DFT results

* NbAg2 [P6/mmm], (11-22) surface: r²SCAN electron work function 4.28 eV
* LiBaP$_{3}$O$_{9}$·3H$_{2}$O [P$\bar{1}$]: an optimally tuned hybrid with spin-orbit coupling calculated E$_{g}$ 10.14 eV
* brownmillerite (AlCa$_{2}$FeO$_{5}$), (010) face: r²SCAN surface formation energy 1.34 J/m2
* lithium copper vanadium oxide (Li$_{3}$CuV$_{4}$O$_{12}$) [C2]: r²SCAN incompressibility 21 GPa